Q: What does rev-vdW-DF2//r2SCAN+rVV10 give for the reaction O-H* + SiMe(OMe)3 → O-SiMe(OMe)2* + MeOH (first ligand exchange) on OH-terminated amorphous SiO₂ (4.1 OH nm⁻²) (1.45 nm² cell) (remark: not checked against measurements; one patch of a glass that a learned potential made)?
A: The reactant adsorption energy (negative if bound) is -1.22 eV, the E_rxn (non-interacting reactants to non-interacting products) is -0.79 eV, the energy of reaction ΔEr at the most favourable site studied (reactants and products both separated) is -0.89 eV, the pre-desorption reaction energy E_rxn (vs. separated reactants) is -1.14 eV and the gaseous product desorption energy is 0.35 eV.

Task: estimate the LAK result for Nd2CuO4-type PdLa₂O₄ (r2SCAN structure) (remark: it has a gap, or nearly one, in some functional, so may be no metal).
Answer: ballistic conductance per unit area across the (001) plane 0.00605 ×10¹⁵ S/m², ballistic conductance per unit area across the (100) plane 0.149 ×10¹⁵ S/m², ballistic conductance per unit area across the (110) plane 0.164 ×10¹⁵ S/m², ballistic conductance per unit area across the (101) plane 0.142 ×10¹⁵ S/m² and ballistic conductance per unit area across the (111) plane 0.160 ×10¹⁵ S/m²

Q: What does r2SCAN-D4//ωB97X-D3(BJ) give for gaseous NiCl2(SMe2) (name: dichloro(dimethyl sulfide)nickel) (remark: not checked against measurements)?
A: The VIE is 8.83 eV, the vertical electron affinity is 1.91 eV, the adiabatic electron affinity EA_ad is 1.99 eV and the vertical electron detachment energy of the anion is 2.16 eV.

Task: estimate the rev-vdW-DF2 result for Sb_Mo point defect in suspended monolayer 2H-MoTe₂ (remark: not checked against measurements).
Answer: formation energy when neutral (from solid Sb and bcc Mo) 3.38 eV

Q: What does TASK on r2SCAN geometries give for SiGe:Bi (F-43m, N_Bi = 7.3×10²⁰ cm⁻³, 3.12% of Si sites) (ordered alloy, periodic array of neutral dopants, at the undoped r2SCAN lattice, no spin-orbit coupling) (remark: not checked against measurements)?
A: The electron–dopant scattering potential (rms matrix element × cell volume) for states 0.57 Å⁻¹ apart and 0.04 eV from the band edge is 68 eV Å³.

Q: What does r2SCAN+rVV10//rev-vdW-DF2 give for the reaction of adsorbed hfac with adsorbed HCOOH to give adsorbed Hhfac and adsorbed HCOO on Rh(111) (Hhfac: hexafluoroacetylacetone (enol), hfac: hexafluoroacetylacetonate) (remark: not checked against measurements; the slab's lower magnetic state isn't used)?
A: The reaction energy relative to isolated adsorbed species, without coadsorbate interactions is -0.65 eV.

Task: estimate the r2SCAN molecular dynamics result for one impact of a neutral 50 eV Ar atom on H-Si(100)(2×1) with one Si-H bond on each dimer atom (incident along the normal, on a line that passes 1.92 Å from Si 1.2 Å below the top and 0.14 Å from Si 2.5 Å below the top, slab at 0 K, at the moment of the greatest force on the projectile) (remark: the slab is thin for this impact; one trajectory, not a mean).
Answer: instantaneous penetration depth of the projectile from the topmost host atom (negative above it) 1.28 Å

Task: estimate the ωB97M-V/SMD//B3LYP-D4 result for the first intermediate in the aqueous cleavage of the Ge-O bond of Ge(OH)3-OSiH3 (a cluster model of SiGe's oxide) by NH3 (3 further explicit waters, etchant at 1 mol/L, associative path; at this point: adduct).
Answer: Ge(central)–O(leaving) Wiberg index 0.59, IAO charge on the central Ge atom 1.70 e, intrinsic atomic orbital (IAO) charge of the departing oxygen -1.01 e and Wiberg index of the Ge–N bond just formed 0.44